First-principles data

Crystal; Symmetry; Theory; Volume [Å³ per atom]
LiSrSi3; #107; DFT (r2SCAN); 19
La3Al; I-4; DFT (r2SCAN); 33
KFe2Se3; Cmcm; r2SCAN+rVV10; 25
Cr2NiSb3; R32; DFT (r2SCAN); 20